Calculated properties

1. Cu3ZnTe4 (I-42m): r²SCAN+rVV10 net magnetization 0.00 μB/atom
2. NiSnSb2S6 (P-3m1): r²SCAN+rVV10 maximum atomic magnetic moment μ_max 1.33 μB, net magnetization 0.00 T, abs((N_↑ − N_↓)/(N_↑ + N_↓)) at E_F 0.00 %, min(E_non-FM) − E_FM -9 meV per magnetic atom
3. Fe5Be6Zn2 (R-3m): DFT (PBEsol) (remark: the magnetic order is undecided) maximum atomic magnetic moment μ_max 1.92 μB, net magnetization 0.79 T, abs((N_↑ − N_↓)/(N_↑ + N_↓)) at E_F 1 %, min(E_non-FM) − E_FM 1 meV per magnetic atom
4. (110) chlorocyanogen surface (Pmmn): DFT (r2SCAN) valence band maximum below the vacuum level 8.08 eV
5. Ti2VCoZnSi (Cmcm): DFT (r2SCAN) maximum atomic magnetic moment μ_max 1.36 μB, net magnetization 0.00 T, abs((N_↑ − N_↓)/(N_↑ + N_↓)) at E_F 0.00 %, min(E_non-FM) − E_FM -15 meV per magnetic atom
6. PtAu2ZrO5 (Pnma): r²SCAN+rVV10 cell volume per atom 13.1 Å3/atom
7. AlSi2Bi (Pm): r²SCAN+rVV10 formation energy from the elements 0.07 eV per atom
8. Ga2CrO5 (P2/m): r²SCAN+U (remark: the magnetic order is undecided) net magnetization 0.25 μB/atom
9. MoAsO4 (Cc): r²SCAN+U mass density 5.75 g/cm^3, E_compound − E_competing phases 112 meV/atom
10. Cu2SiO4 (P4_2/nnm): r²SCAN+U bulk modulus B 115 GPa
11. lithium ozonide (Cmcm): r²SCAN+rVV10 formation energy from the elements -0.67 eV per atom
12. FrFe2Cl7 (P2/c): r²SCAN+U calculated E_g 2.15 eV
13. Fe(OH)3·H2O (R3): r²SCAN+U+rVV10 mass density 2.49 g/cm^3, E_compound − E_competing phases 66 meV/atom
14. lanthanum(III) fluoride (Pnma): DFT (r2SCAN) formation energy from the elements -4.50 eV per atom [measured: LaF3 (P-3c1): formation enthalpy -405 kcal/mol (298 K)]
15. Ga2TeSe2 (Cc): r²SCAN+rVV10 calculated E_g 0.90 eV
16. Mn3Pd2 (Immm): DFT (r2SCAN) cell volume per atom 14.7 Å3/atom
17. magnesium telluride (P4/nmm): r²SCAN+rVV10 modulus of elasticity in shear 12 GPa, E-modulus 28 GPa
18. GeWO5 (P-1): r²SCAN+rVV10 cell volume per atom 10.3 Å3/atom
19. (010) SrNdCrRuO6 surface (P2_1): DFT (r2SCAN) γ_surf 1.51 J/m^2
20. TiRuO4 (I4_1/a): r²SCAN+U cell volume per atom 10.6 Å3/atom
21. Ni2Pd7Te (C2/m): DFT (r2SCAN) formation energy from the elements -0.05 eV per atom
22. Zn3GeO5 (P2_1/c): DFT (r2SCAN) calculated E_g^dir 2.27 eV
23. AgMg2(PO4)2 (P-1): DFT (r2SCAN) (remark: the magnetic order is undecided) net magnetization 0.00 μB/atom
24. (110) Na4SnTe4 surface (P-42_1c): DFT (r2SCAN) γ_surf 0.19 J/m^2